Calculated properties

## ScBi2Se4 in R-3m, No. 166
GFN1-xTB (tight binding) results
remark: doubtful: it relaxed to a cell whose proportions differ from the given one's by over 8%
elastic tensor component C44: 10.94 GPa
isotropic Poisson ratio (VRH): 0.329

## FeCoSi in P3m1, No. 156
PET-OMat-S (machine-learned potential) results
elastic tensor component C44: 66.37 GPa
isotropic Poisson ratio (VRH): 0.328
polycrystalline longitudinal elastic wave velocity v_l: 6.475 km/s
v_t (polycrystal): 3.279 km/s
elastic-constant Debye temperature T_D: 493.0 K

## Na2MgH4 in I4/mmm, No. 139
DFT (PBEsol) results
elastic tensor component C44: 25.21 GPa
polycrystalline longitudinal elastic wave velocity v_l: 6.611 km/s

## ScNiZnAl in F-43m
DFT (r2SCAN) results
elastic tensor component C44: 75.16 GPa
isotropic Poisson ratio (VRH): 0.305
polycrystalline longitudinal elastic wave velocity v_l: 5.863 km/s
v_t (polycrystal): 3.108 km/s
elastic-constant Debye temperature T_D: 422.8 K

## LiZn2ScO4 in I-42m, No. 121, keeping the LiZn2GaO4 lattice
MACE-MPA-0 (machine-learned potential) results
elastic tensor component C44: 58.35 GPa
isotropic Poisson ratio (VRH): 0.370
polycrystalline longitudinal elastic wave velocity v_l: 6.408 km/s
v_t (polycrystal): 2.909 km/s
elastic-constant Debye temperature T_D: 428.3 K

## Ba2Zn3 in R-3m, No. 166
MACE-MPA-0 (machine-learned potential) results
elastic tensor component C44: 13.59 GPa
isotropic Poisson ratio (VRH): 0.326
polycrystalline longitudinal elastic wave velocity v_l: 2.456 km/s
v_t (polycrystal): 1.247 km/s
elastic-constant Debye temperature T_D: 128.0 K

## CeRu2Sb2 in I4/mmm, No. 139
PET-OMat-S (machine-learned potential) results
elastic tensor component C44: 39.45 GPa
isotropic Poisson ratio (VRH): 0.309
polycrystalline longitudinal elastic wave velocity v_l: 4.202 km/s
v_t (polycrystal): 2.207 km/s
elastic-constant Debye temperature T_D: 263.1 K

## MnFePd2Ni4 in P4/mmm, No. 123
PET-OMat-S (machine-learned potential) results
elastic tensor component C44: 117.4 GPa
isotropic Poisson ratio (VRH): 0.291
polycrystalline longitudinal elastic wave velocity v_l: 5.457 km/s
v_t (polycrystal): 2.961 km/s
elastic-constant Debye temperature T_D: 424.4 K

## ordered Mg0.2Cd0.8Te in R3m, No. 160
SevenNet-l3i5+D3(BJ) (machine-learned potential) results
elastic tensor component C44: 9.42 GPa
isotropic Poisson ratio (VRH): 0.372
polycrystalline longitudinal elastic wave velocity v_l: 3.152 km/s
v_t (polycrystal): 1.421 km/s
elastic-constant Debye temperature T_D: 146.7 K

## Cd3Zn2Se5 in I-4m2
PET-OMAD-S (machine-learned potential) results
elastic tensor component C44: 27.32 GPa
isotropic Poisson ratio (VRH): 0.340
polycrystalline longitudinal elastic wave velocity v_l: 3.817 km/s
v_t (polycrystal): 1.880 km/s
elastic-constant Debye temperature T_D: 212.9 K

## CdBe3Se2Te2 in R3m, No. 160
MACE-MPA-0 (machine-learned potential) results
elastic tensor component C44: 23.44 GPa
isotropic Poisson ratio (VRH): 0.296
polycrystalline longitudinal elastic wave velocity v_l: 4.477 km/s
v_t (polycrystal): 2.408 km/s
elastic-constant Debye temperature T_D: 280.8 K

## Lu2Fe2O3Se2 in I4/mmm, No. 139
MACE-MPA-0 (machine-learned potential) results
elastic tensor component C44: 39.20 GPa
isotropic Poisson ratio (VRH): 0.237
polycrystalline longitudinal elastic wave velocity v_l: 4.244 km/s
v_t (polycrystal): 2.491 km/s
elastic-constant Debye temperature T_D: 325.4 K

## Ti2NbMo3 in R-3m
PET-MAD-S 1.6 (machine-learned potential) results
elastic tensor component C44: 66.51 GPa
isotropic Poisson ratio (VRH): 0.316
polycrystalline longitudinal elastic wave velocity v_l: 6.087 km/s
v_t (polycrystal): 3.155 km/s
elastic-constant Debye temperature T_D: 406.5 K

## AuRhS2 in P6_3/mmc, No. 194
SevenNet-0 (machine-learned potential) results
elastic tensor component C44: 9.62 GPa
isotropic Poisson ratio (VRH): 0.413
polycrystalline longitudinal elastic wave velocity v_l: 3.910 km/s
v_t (polycrystal): 1.508 km/s
elastic-constant Debye temperature T_D: 186.7 K

## Co7Pd2 in P-62m, No. 189
PET-OMat-S (machine-learned potential) results
elastic tensor component C44: 27.50 GPa
isotropic Poisson ratio (VRH): 0.379
polycrystalline longitudinal elastic wave velocity v_l: 4.874 km/s
v_t (polycrystal): 2.152 km/s
elastic-constant Debye temperature T_D: 314.9 K

## Pt8Zr in I4/mmm, No. 139
MACE-MPA-0 (machine-learned potential) results
elastic tensor component C44: 95.59 GPa
isotropic Poisson ratio (VRH): 0.360
polycrystalline longitudinal elastic wave velocity v_l: 4.233 km/s
v_t (polycrystal): 1.980 km/s
elastic-constant Debye temperature T_D: 262.8 K